Simulation summary

## corundum-type Ti2O3 (R-3c, no. 167), Sn_Ti, substitution level 1/16
LDA results
density of states within about 0.4 eV of the Fermi level: 0.516 states/eV per atom

## PtTiNb2S8 (P3m1), W substituting for Nb (site 2 of 2), 1 in 8
rVV10 results
density of states within about 0.4 eV of the Fermi level: 0.399 states/eV per atom

## PtFe8 (I4/mmm, no. 139), neutral Pt_Fe (next to 12 Fe and 2 Pt), 27-atom simulation cell
optPBE-vdW results
density of states within about 0.4 eV of the Fermi level: 0.893 states/eV per atom
spin polarisation near the Fermi level: -15.03 %
net spin moment of the cell: 60.61 μB
largest spin moment on one atom: 2.623 μB

## CoPdSb4 (P21/c, no. 14)
HSE06 results
density of states within about 0.4 eV of the Fermi level: 0.303 states/eV per atom

## FeNi (P63/mmc, no. 194), Cu_Ni, substitution level 1/18
PBEsol results
density of states within about 0.4 eV of the Fermi level: 1.106 states/eV per atom
spin polarisation near the Fermi level: -35.91 %
net spin moment of the cell: 55.45 μB
largest spin moment on one atom: 2.454 μB

## Rh4ZrY3 (P4/mmm, no. 123)
r2SCAN results
density of states within about 0.4 eV of the Fermi level: 0.550 states/eV per atom

## GeSiC3 (Cm, no. 8)
LDA results
density of states within about 0.4 eV of the Fermi level: 0.091 states/eV per atom

## Fe4HfMg (F-43m, no. 216)
optPBE-vdW results
density of states within about 0.4 eV of the Fermi level: 0.916 states/eV per atom
spin polarisation near the Fermi level: -4.27 %
largest spin moment on one atom: 1.663 μB

## Cu3Pt (Pm-3m, no. 221), Mg_Pt, substitution level 1/8
HSE06 results
density of states within about 0.4 eV of the Fermi level: 0.200 states/eV per atom

## Zr7C2N5 (P-1, no. 2), S_N (site 1 of 3), substitution level 1/10
HSE06 results
density of states within about 0.4 eV of the Fermi level: 0.251 states/eV per atom

## C15 Cr2Nb (Fd-3m, no. 227), Sb_Cr, substitution level 1/16
HSE06 results
density of states within about 0.4 eV of the Fermi level: 0.607 states/eV per atom

## NbTi5C2 (Pm, no. 6)
PBEsol results
density of states within about 0.4 eV of the Fermi level: 0.815 states/eV per atom
energy of mixing from Nb3C and Ti3C in the Pmmn structure: 2.585 meV/atom

## Co2Ni2Cu3 (Cm)
HSE06 results
density of states within about 0.4 eV of the Fermi level: 0.301 states/eV per atom
spin polarisation near the Fermi level: -32.91 %
largest spin moment on one atom: 2.072 μB

## Al2CuO4 (I41/amd, no. 141), Zn_Cu, substitution level 1/4
r2SCAN results
density of states within about 0.4 eV of the Fermi level: 0.308 states/eV per atom
spin polarisation near the Fermi level: -95.55 %
net spin moment of the cell: 3 μB
largest spin moment on one atom: 0.691 μB

## ZnAg2Mg5 (Pbam, no. 55)
HSE12s results
density of states within about 0.4 eV of the Fermi level: 0.258 states/eV per atom

## Pd2ZrSb (P63/mmc, no. 194)
HSE06 results
density of states within about 0.4 eV of the Fermi level: 0.431 states/eV per atom

## Sn6Ge14As (Cm, no. 8), dopants close together
r2SCAN results
density of states within about 0.4 eV of the Fermi level: 0.099 states/eV per atom

## MoTiNb2C4 (I-4m2, no. 119), Ag_Mo, substitution level 1/4
HSE06 results
density of states within about 0.4 eV of the Fermi level: 0.313 states/eV per atom

## Nb3W5 (Im-3m)
PBEsol results
density of states within about 0.4 eV of the Fermi level: 0.516 states/eV per atom

## B2 ZnYb (Pm-3m, no. 221)
r2SCAN results
remark: doubtful
density of states within about 0.4 eV of the Fermi level: 4.059 states/eV per atom

## Ni3RhGe4 (Pm, no. 6)
HSE06 results
density of states within about 0.4 eV of the Fermi level: 0.222 states/eV per atom

## HfVS2Se2, sheet
LDA results
density of states within about 0.4 eV of the Fermi level: 0.532 states/eV per atom
spin polarisation near the Fermi level: 59.14 %
largest spin moment on one atom: 1.014 μB

## Co2AlSi2 (P-3m1), In substituting for Si, 1 in 18
PBEsol results
density of states within about 0.4 eV of the Fermi level: 0.379 states/eV per atom

## RhFe7 (R-3m, no. 166), neutral Vac_Rh, 32-atom simulation cell
r2SCAN results
density of states within about 0.4 eV of the Fermi level: 0.668 states/eV per atom
spin polarisation near the Fermi level: -57.70 %
net spin moment of the cell: 79.85 μB
largest spin moment on one atom: 2.986 μB